First-principles data

A $\mathrm{N_{B}}$-$\mathrm{Be_{B}}$ pair in h-BN (at the measured lattice, charge -1, atom: Be with 3 N at 1.54 to 1.56 Å, part of the defect) was studied in r2SCAN ΔSCF (remark: such values missed their lab check, which had only other elements), where its ΔE$_B$(Be 1s) relative to Be_B (q = -1) equals 0.21 eV.